Calculated properties

Task: estimate the r2SCAN+rVV10 result for ordered WSe0.5S1.5 (space group R3m, #160).
Answer: ρ 8.00 g/cm³, energy relative to the most stable decomposition products 2 meV atom⁻¹ and cohesive energy 5.61 eV per atom

Q: What does PBEsol give for Ti2V3CrB2C4 (space group Amm2, #38)?
A: The ρ is 5.64 g/cm³, the energy relative to the most stable decomposition products is 44 meV atom⁻¹ and the DOS(EF) is 0.49 per eV per atom.

Q: What does r2SCAN+U give for Cu3VO4 (space group Pnma, #62)?
A: The ρ is 5.46 g/cm³ and the energy relative to the most stable decomposition products is 67 meV atom⁻¹.

Task: estimate the r2SCAN result for SrZrN2 (space group P63/mmc).
Answer: ρ 5.93 g/cm³, energy relative to the most stable decomposition products -87 meV atom⁻¹ and cohesive energy 5.83 eV per atom

Q: What does r2SCAN+rVV10 give for CdPt4S5 (space group I-4m2)?
A: The ρ is 8.95 g/cm³, the energy relative to the most stable decomposition products is 85 meV atom⁻¹ and the cohesive energy is 4.61 eV per atom.

Task: estimate the r2SCAN result for Ga3RhO6 (space group Cm, #8).
Answer: ρ 6.30 g/cm³ and cohesive energy 4.88 eV per atom

Task: estimate the r2SCAN result for Sr2CoRuO6 (space group C2/m, #12).
Answer: ρ 5.84 g/cm³, energy relative to the most stable decomposition products 3 meV atom⁻¹ and cohesive energy 5.25 eV per atom

Q: What does r2SCAN+rVV10 give for CuMg2ScTe4 (space group I-4)?
A: The ρ is 4.37 g/cm³, the energy relative to the most stable decomposition products is 118 meV atom⁻¹ and the cohesive energy is 3.61 eV per atom.

Task: estimate the r2SCAN result for Ti10Hg7N6 (space group P-6m2, #187).
Answer: ρ 9.69 g/cm³, cohesive energy 4.54 eV per atom and DOS(EF) 0.386 per eV per atom

Q: What does r2SCAN give for Mg3BeAl4Si4C9 (space group Cmcm)?
A: The ρ is 3.09 g/cm³, the energy relative to the most stable decomposition products is 60 meV atom⁻¹ and the cohesive energy is 5.43 eV per atom.

Task: estimate the r2SCAN result for CoIrZnAl (space group F-43m).
Answer: ρ 11.15 g/cm³, energy relative to the most stable decomposition products 75 meV atom⁻¹, cohesive energy 4.70 eV per atom and DOS(EF) 0.23 per eV per atom

Q: What does r2SCAN+rVV10 give for VSe2 (space group Pnnm)?
A: The ρ is 5.75 g/cm³, the energy relative to the most stable decomposition products is 39 meV atom⁻¹ and the cohesive energy is 4.26 eV per atom.

Q: What does r2SCAN give for cubic TiC?
A: The ρ is 4.91 g/cm³, the cohesive energy is 7.13 eV per atom and the DOS(EF) is 0.124 per eV per atom.
In the lab, it shows a density of 4.93 g/cm³ (cubic, 293 K) and a cohesive energy of 7.15 eV per atom (NaCl type).

Task: estimate the r2SCAN result for HfNiCu2 (space group Pmmn, #59).
Answer: ρ 11.25 g/cm³, energy relative to the most stable decomposition products 33 meV atom⁻¹, cohesive energy 4.96 eV per atom and DOS(EF) 0.49 per eV per atom

Q: What does r2SCAN give for CoTaTe2 (space group P2_1/c, #14)?
A: The ρ is 8.56 g/cm³, the energy relative to the most stable decomposition products is 92 meV atom⁻¹, the cohesive energy is 4.61 eV per atom and the DOS(EF) is 0.18 per eV per atom.

Q: What does r2SCAN give for GaSiHS (space group Pnma, #62)?
A: The ρ is 2.97 g/cm³, the energy relative to the most stable decomposition products is 34 meV atom⁻¹ and the cohesive energy is 3.56 eV per atom.

Q: What does r2SCAN give for ZrCo4B4 (space group P4_2/n, #86)?
A: The ρ is 7.41 g/cm³, the energy relative to the most stable decomposition products is 31 meV atom⁻¹, the cohesive energy is 5.94 eV per atom and the DOS(EF) is 0.22 per eV per atom.

Task: estimate the r2SCAN+U result for PtTi5O12 (space group P-42_1m, #113).
Answer: ρ 5.48 g/cm³ and energy relative to the most stable decomposition products 14 meV atom⁻¹

Q: What does HSE06 give for KPb7Mo8O32 (space group P-4, #81)?
A: The ρ is 6.37 g/cm³ and the energy relative to the most stable decomposition products is 29 meV atom⁻¹.

Q: What does r2SCAN give for NaY2OF5 (space group I-4m2, #119)?
A: The ρ is 4.40 g/cm³, the energy relative to the most stable decomposition products is 35 meV atom⁻¹ and the cohesive energy is 5.88 eV per atom.

Q: What does r2SCAN give for CsHf4O7N (space group P4_2/m, #84)?
A: The ρ is 8.49 g/cm³, the energy relative to the most stable decomposition products is 13 meV atom⁻¹ and the cohesive energy is 7.19 eV per atom.

Q: What does r2SCAN+D4 give for LiBiSeI2 (space group P3m1, #156)?
A: The ρ is 5.37 g/cm³.

Q: What does r2SCAN give for Ba2InVO6 (space group Fm-3m, #225)?
A: The ρ is 6.67 g/cm³, the energy relative to the most stable decomposition products is 108 meV atom⁻¹ and the cohesive energy is 5.52 eV per atom.

Task: estimate the r2SCAN+rVV10 result for Sr2Si5N8 (space group Pmn2_1, #31).
Answer: ρ 3.93 g/cm³, energy relative to the most stable decomposition products -52 meV atom⁻¹ and cohesive energy 5.88 eV per atom

Task: estimate the r2SCAN+rVV10 result for Lu2BiScS6 (space group C2/m, #12).
Answer: ρ 5.50 g/cm³ and cohesive energy 5.17 eV per atom

Task: estimate the r2SCAN result for Ba3(O2)4 (space group Pmmm, #47).
Answer: ρ 4.81 g/cm³, energy relative to the most stable decomposition products 42 meV atom⁻¹ and cohesive energy 4.29 eV per atom

Q: What does OFR2 give for NiP2 (space group Pnnm, #58)?
A: The ρ is 4.88 g/cm³ and the DOS(EF) is 0.21 per eV per atom.
Measurements on NiP2 (C2/c) find a density of 4.62 g/cm³.

Q: What does r2SCAN+rVV10 give for HfSb2S5 (space group R-3m, #166)?
A: The ρ is 5.10 g/cm³, the energy relative to the most stable decomposition products is 72 meV atom⁻¹ and the cohesive energy is 4.26 eV per atom.

Q: What does r2SCAN+U give for Y7Cu16WO32 (space group P1, #1)?
A: The ρ is 6.46 g/cm³ and the energy relative to the most stable decomposition products is 40 meV atom⁻¹.

Q: What does r2SCAN+U give for MoBO3 (space group R-3c, #167)?
A: The ρ is 5.06 g/cm³ and the energy relative to the most stable decomposition products is -105 meV atom⁻¹.

Task: estimate the r2SCAN result for Zr2Ta2In2C3 (space group P-3m1, #164).
Answer: ρ 9.62 g/cm³, energy relative to the most stable decomposition products 73 meV atom⁻¹, cohesive energy 6.74 eV per atom and DOS(EF) 0.62 per eV per atom

Task: estimate the r2SCAN+rVV10 result for CaRh(OH)Te2 (space group R3m, #160).
Answer: ρ 6.01 g/cm³ and cohesive energy 4.34 eV per atom